Computed values

According to PBEsol, the Ba2As(100) surface (I4/mmm) (4.9 Å film) has a DOS within ~0.2 eV of EF of 1.565 states/eV per atom.
At the r2SCAN level, a (100) film of Zr2Ge (about 8 Å thick, with Si for the outermost Ge) shows a DOS within ~0.2 eV of EF of 1.149 states/eV per atom.